Within rev-vdW-DF2, H2O adsorbed on the Mo(110) surface precovered with 8.0 × 10^14 O atoms/cm² (1.12 nm² cell) is found to have a shortest bond from adsorbate O to surface Mo of 2.29 Å and a longest O-H bond length within the adsorbate of 0.99 Å.